Ba3Fe2MnO8 (No. 164)
functional: r²SCAN+U
avg. Bader vol. (Ba): 22.9 Å3
avg. Bader vol. (Mn): 7.1 Å3
avg. Bader vol. (Fe): 9.2 Å3
avg. Bader vol. (O): 14.2 Å3

Cu2Se3Ti (No. 11)
functional: r²SCAN+rVV10
avg. Bader vol. (Cu): 12.9 Å3
avg. Bader vol. (Ti): 9.9 Å3
avg. Bader vol. (Se): 28.5 Å3

Au2Bi5Sr5 (No. 12)
functional: r²SCAN+rVV10
avg. Bader vol. (Sr): 21.2 Å3
avg. Bader vol. (Au): 30.8 Å3
avg. Bader vol. (Bi): 44.8 Å3

MgAgAu2 (I4/mmm)
functional: DFT (r2SCAN)
avg. Bader vol. (Mg): 5.7 Å3
avg. Bader vol. (Ag): 17.8 Å3
avg. Bader vol. (Au): 22.9 Å3

Ag3GeTe4 (No. 121)
functional: r²SCAN+rVV10
avg. Bader vol. (Ag): 24.7 Å3
avg. Bader vol. (Ge): 21.1 Å3
avg. Bader vol. (Te): 37.2 Å3

Au2Ga2SSe3 (No. 5)
functional: DFT (r2SCAN)
avg. Bader vol. (Au): 25.8 Å3
avg. Bader vol. (Ga): 14.0 Å3
avg. Bader vol. (Se): 29.5 Å3
avg. Bader vol. (S): 23.8 Å3

InSn2I5 (I4/mcm)
functional: r²SCAN+rVV10
avg. Bader vol. (In): 30.8 Å3
avg. Bader vol. (Sn): 25.0 Å3
avg. Bader vol. (I): 42.4 Å3

Na4O5Te (No. 2)
functional: DFT (r2SCAN)
avg. Bader vol. (Na): 8.1 Å3
avg. Bader vol. (Te): 9.0 Å3
avg. Bader vol. (O): 16.0 Å3

Am3Fe4O12Sr (No. 6)
functional: r²SCAN+U
avg. Bader vol. (Sr): 15.3 Å3
avg. Bader vol. (Fe): 7.3 Å3
avg. Bader vol. (Am): 16.3 Å3
avg. Bader vol. (O): 11.9 Å3

Ca2Pd3Ga5 (Ibam)
functional: DFT (r2SCAN)
avg. Bader vol. (Ca): 13.9 Å3
avg. Bader vol. (Pd): 22.4 Å3
avg. Bader vol. (Ga): 18.4 Å3

K2PtSe2 (No. 71)
functional: r²SCAN+rVV10
avg. Bader vol. (K): 21.0 Å3
avg. Bader vol. (Pt): 25.8 Å3
avg. Bader vol. (Se): 32.1 Å3

Ta3PtN (P21/m)
functional: DFT (r2SCAN)
avg. Bader vol. (Ta): 14.3 Å3
avg. Bader vol. (Pt): 20.2 Å3
avg. Bader vol. (N): 9.7 Å3

Sr2Te6Y3 (No. 12)
functional: r²SCAN+rVV10
avg. Bader vol. (Sr): 20.2 Å3
avg. Bader vol. (Y): 16.8 Å3
avg. Bader vol. (Te): 48.1 Å3

C11H10BrNO2 (No. 4)
functional: r²SCAN+rVV10
avg. Bader vol. (C): 9.1 Å3
avg. Bader vol. (H): 6.2 Å3
avg. Bader vol. (O): 18.4 Å3
avg. Bader vol. (N): 11.1 Å3
avg. Bader vol. (Br): 35.6 Å3

AgAl4La (No. 12)
functional: DFT (r2SCAN)
avg. Bader vol. (La): 23.8 Å3
avg. Bader vol. (Ag): 28.1 Å3
avg. Bader vol. (Al): 17.7 Å3

Ba2GeIn3Pt4 (No. 115)
functional: DFT (r2SCAN)
avg. Bader vol. (Ba): 25.4 Å3
avg. Bader vol. (Pt): 27.0 Å3
avg. Bader vol. (In): 19.4 Å3
avg. Bader vol. (Ge): 19.6 Å3